Computed values

Co in P6₃/mmc, bound vacancy–helium pair, FM, He coordinated by 12 Co
functional: RPBE
shortest helium-cobalt distance: 2.53 Å
He–vacancy distance (vacancy on the nearest ideal Co site): 0.00 Å